Simulation summary

Task: estimate the r²SCAN+rVV10 result for a-Hf<sub>0.82</sub>Si<sub>0.13</sub>Y<sub>0.05</sub>O<sub>1.98</sub> (remark: a learned potential made the glass).
Answer: density 8.31 g/cm³

Q: What does r²SCAN+rVV10 give for a-Si<sub>0.32</sub>Se<sub>0.68</sub> (remark: a learned potential made the glass)?
A: The density is 3.269 g/cm³, the Young's modulus is 12.469 GPa, the mean coordination is 2.640, the mean bond length is 2.293 Å and the formation energy is -0.377 eV/atom.

Q: What does a learned potential give for a-Si<sub>0.1</sub>Sb<sub>0.16</sub>Te<sub>0.074</sub>S<sub>0.666</sub>?
A: The density is 3.089 g/cm³ and the number density is 35.044 atoms/nm³.

Q: What does r²SCAN+rVV10 give for a-Ge₃₄S₉Te₅₇ (remark: a learned potential made the glass)?
A: The density is 5.083 g/cm³, the Young's modulus is 20.235 GPa, the mean coordination is 2.687, the mean bond length is 2.607 Å and the formation energy is 0.017 eV/atom.

Q: What does r²SCAN+rVV10 give for a-Hf<sub>0.76</sub>Zr<sub>0.11</sub>Si<sub>0.07</sub>Ti<sub>0.06</sub>O<sub>2</sub> (remark: a learned potential made the glass)?
A: The density is 8.330 g/cm³, the Young's modulus is 149.959 GPa, the mean coordination of the cations is 6.302, the mean bond length is 2.084 Å and the formation energy is -3.645 eV/atom.

Q: What does r²SCAN+rVV10 give for a-Al<sub>0.45</sub>W<sub>0.32</sub>Hf<sub>0.23</sub>O<sub>2.095</sub> (remark: a learned potential made the glass)?
A: The density is 5.770 g/cm³, the Young's modulus is 82.511 GPa, the mean coordination of the cations is 5.037, the mean bond length is 1.893 Å and the formation energy is -2.901 eV/atom.

Task: estimate the r²SCAN+rVV10 result for amorphous hafnium aluminum oxynitride (Al/(Hf+Al) = 0.46, N/(N+O) = 0.44) (remark: a learned potential made the glass).
Answer: density 7.351 g/cm³, Young's modulus 166.352 GPa, mean coordination of the cations 5.150, mean bond length 2.021 Å and formation energy -2.578 eV/atom

Task: estimate the r²SCAN+rVV10 result for a-B<sub>0.45</sub>Si<sub>0.32</sub>P<sub>0.23</sub>O<sub>1.89</sub> (remark: a learned potential made the glass; the cells have voids).
Answer: density 2.19 g/cm³